Computed values

| Compound | Case | Functional | Remark | Stable charge state at the VBM of amorphous InGaZnO4 [e] | Stable defect charge for the Fermi level at the bottom of the conduction band of amorphous InGaZnO4 [e] |
|---|---|---|---|---|---|
| an O vacancy with added Se near the interface of amorphous SiO2 on amorphous InGaZnO4 | 0.8 Å into the amorphous InGaZnO4 from interface 1 | HSE06 hybrid DFT | one site in one model; shallow levels aren't counted; includes a wider rearrangement of the stack; a more oxidized form may be more stable | 4 | 0.00 |